Calculations on P4/mmm Ba2Nb5O9(001) on R-3m GaGeTe(0001) with r²SCAN+rVV10 with HSE06 band edges (remark: this method failed a lab check: a barrier's change between two metals on one substrate) yield an electron barrier of 0.00659 eV and a hole barrier of 0.797 eV.
Calculations on I-42d CuGaS2(110) on Fd-3m Si(100), fit 3 with r²SCAN+rVV10 yield a work of separation of 1.19 J/m², a shortest distance across of 2.16 Å and an interface dipole of 0.301 eV.
Calculations on the CuSe2(010)/La2O2Te(103) interface with r²SCAN+rVV10 with HSE06 band edges (remark: this method failed a lab check: a barrier's change between two metals on one substrate) yield an electron barrier of 2.58 eV and a hole barrier of 0.0343 eV.
Calculations on PbCl2(001) on CaZnF4(112) with r²SCAN+rVV10 with HSE06 band edges yield a valence offset (film less substrate) of 2.93 eV and a conduction offset (film less substrate) of -0.640 eV.
Calculations on a hexagonal Si3N4(10-10)/TiO2(100) [P42/mnm] junction, coincidence cell 2 with r²SCAN+rVV10 yield a work of separation of 1.45 J/m², a shortest distance across of 1.68 Å and an interface dipole of 1.49 eV.
Calculations on a NbIr(110)/cubic CdSe(100) junction with r²SCAN+rVV10 yield a shortest distance across of 2.54 Å and an interface dipole of -0.889 eV.
In experiments on the interface of AlP with GaP (zincblende), the valence band offset is 0.55 eV (GaP's edge is the higher). Calculations on the AlP/GaP interface grown on Al0.1875Ga0.8125P(001) with HSE06 + SOC yield an electron barrier from the first layer into the second of 0.596 eV, a hole barrier from the first layer into the second of -0.603 eV, a calculated first layer's gap of 2.21 eV and a calculated second layer's gap of 2.21 eV.
Calculations on ZrS3(001) on BaHI(001) with r²SCAN+rVV10 with HSE06 band edges yield a valence offset (film less substrate) of -0.522 eV and a conduction offset (film less substrate) of -2.05 eV.